Calculated properties

[LAK] HfZrZn2Ga4 (space group I4/mmm): density of states within about 0.2 eV of the Fermi energy = 0.224 states/eV per atom
[rev-vdW-DF2+SOC] Cu2Sb-type manganese aluminum germanide (space group No. 129), +1% [100] uniaxial strain, lateral dimensions fixed: density of states within about 0.2 eV of the Fermi energy = 0.575 states/eV per atom, largest local magnetic moment (spin contribution) = 1.743 μ_B, max. abs. orbital moment on a single atom = 0.021 μ_B [measured: unstrained MnAlGe (Cu2Sb type, P4/nmm): ordered moment = 1.7 μB (for Mn, M(I) site)]
[PBEsol] YbCo2Ga2 (space group I4/mmm), -1% biaxial strain in the (001) plane: strain energy = 1.164 meV per atom, average in-plane stress (σxx + σyy)/2 (tensile > 0) = -0.970 GPa
[r2SCAN] tetragonal TiMnCo4Sn2 (space group No. 129): net magnetic moment μ = 0.88 Bohr magnetons per atom
[r2SCAN] tetragonal Ta3PdIr2 (space group No. 123): ρ = 17.95 g cm⁻³, average nearest-neighbor distance ⟨dNN⟩ = 2.788 angstrom, lattice constant a = 2.844 angstrom, cell length c = 11.82 angstrom, mean bond length between the Ir site and its 12 nearest neighbours = 2.807 angstrom
[GW (G0W0 from HSE06)] Hf2ZrSiC4 (space group P3m1), P3m1 order with 20% unlike pairs: computed band gap = 1.78 eV
[r2SCAN] hexagonal KIrS2 (space group No. 194): ρ = 6.129 g cm⁻³, average nearest-neighbor distance ⟨dNN⟩ = 2.586 angstrom, lattice constant a = 3.703 angstrom, cell length c = 13.48 angstrom, mean bond length between the K site and its 6 nearest neighbours = 3.103 angstrom
[r2SCAN] tetragonal HgGaSe2 (space group No. 140), at p = 6 GPa: density of states within about 0.2 eV of the Fermi energy = 0.399 states/eV per atom
[SCAN] SrRuTeO6 (space group P312), -2.25% biaxial strain in the (0001) plane: net magnetic moment μ = 0.22 Bohr magnetons per atom
[PBEsol0] monoclinic AuInGeSe2S2 (space group No. 5), -1.6% [100] uniaxial strain: computed band gap = 2.26 eV
[PBEsol] AgCu2S2O10 (space group C2/m), -1% uniaxial strain along [010]: average volume per atom = 12.0 Å³/atom
[PBEsol] rhombohedral MoCo3Si4 (space group No. 146): density of states within about 0.2 eV of the Fermi energy = 0.747 states/eV per atom